DFT results

1. freestanding (110)-oriented rutile SnO₂ (P42/mnm) film 6 cation layers thick, bare 2×1 slab cell with 2 N on O sites and 1 vacant O site per 43 Å² cell, dopants in the outermost cation layer: r2SCAN+rVV10 (remark: not checked against measurements; the k-mesh can miss a band edge) ionisation potential of the dopant-side surface 6.54 eV, ionization energy (IE) on the side opposite the dopants 7.03 eV, EA (surface nearest the dopants) 5.97 eV, EA (far face) 6.46 eV, calculated energy gap (counting any surface states) 0.57 eV
2. freestanding Hf₀.₅Zr₀.₅O₂ membrane with (100) faces and 6 cation layers, derived from the antipolar orthorhombic Pbca polymorph, indices defined for lattice constants 10.0, 5.2, 5.1 Å, hafnium and zirconium occupying alternate planes, double-sided adsorption with 1 HF per side in a 27 Å² cell: r2SCAN+rVV10 (remark: the same calculation in HSE06 missed its lab check; sensitive to the arrangement of H; the k-mesh can miss a band edge) IE from the bulk valence band edge (two-face mean) 8.24 eV